1. ferroelectric Pca2_1 ZrO2(001) film sandwiched between Ti-terminated TiN(111) electrodes under short-circuit conditions, 8 cation planes thick, rock-salt TiN strained to fit the film, abrupt single-domain model, polarization counted from cubic fluorite, polarized from bottom to top, with one O moved from the film's outermost layer into the electrode at the top interface, one per 80 Å², neutral cell: r2SCAN+rVV10 (remark: not checked against measurements; an electrode reconstructed; the defect may be spread over several sites) post-relaxation distance from the vacant lattice site to the closest Zr 1.90 angstrom, post-relaxation distance from the vacant lattice site to the closest O 2.27 angstrom, post-relaxation distance from the vacant lattice site to the closest N 2.47 angstrom, relaxed nearest-neighbour distance from the displaced O to Ti 2.15 angstrom, distance from the moved O to the nearest O (after relaxation) 2.94 Å, relaxed nearest-neighbour distance from the displaced O to N 2.93 angstrom